[r²SCAN] LuNi (Pnma), r2SCAN structure, axes b < c < a: Sharvin conductance per unit area through the (001) plane = 0.390 ×10¹⁵ S/m², Sharvin conductance per unit area through the (100) plane = 0.555 ×10¹⁵ S/m², Sharvin conductance per unit area through the (010) plane = 0.638 ×10¹⁵ S/m², Sharvin conductance per unit area through the (110) plane = 0.651 ×10¹⁵ S/m², Sharvin conductance per unit area through the (101) plane = 0.464 ×10¹⁵ S/m², Sharvin conductance per unit area through the (011) plane = 0.555 ×10¹⁵ S/m²